DFT results

According to r2SCAN+rVV10, a surface Ru atom (bonded to 9 Ru, and to O and Ru of the adsorbate; 0.1 Å above the adsorbate-free surface's top heavy atom; one of 2 alike) beside reacted RuO4 (split into O2Ru (on Ru) and 2 × O (on Ru)) on bare Ru(0001) surface (0.99 nm⁻² coverage) (remark: other products may be lower) has a minimum bond distance r_min(Ru–Ru) of 2.60 Å, a length of the longest ruthenium–ruthenium bond of 2.86 Å, a Ru–O bond length to the adsorbate of 2.02 Å and a length of the Ru–Ru bond to the adsorbate of 2.50 Å.